Computed values

alpha-CaF2, F_i-Na_Ca associate; HSE06; net spin moment at charge +1: 1 Bohr magnetons; net spin moment at charge 0: 0 Bohr magnetons; net spin moment at charge -1: 1 Bohr magnetons; net spin moment at charge -2: 0 Bohr magnetons
GaAl3Sb4 (P-43m), Sb vacancy; r2SCAN+rVV10 with HSE06 band edges; charge-state transition level (+/-) referenced to the VBM: 0.48 eV; charge-state transition level (+/-) under the CBM: 0.65 eV
Sr2ZnPdO5 (Cmc21, #36), N_O, Wyck. 4a, frac. coords. 0 0.27 0.03; r2SCAN with HSE06 band edges; spectral width of the emission at room temperature (h⁺ capture, initial q = -1): 0.40 eV
Sc3FeC4 (001) (Immm, #71), Sc-terminated, with 2 C beneath; r2SCAN; surface relaxation Δz of the outer Sc atoms (relative to the slab center, outward positive): -0.08 Å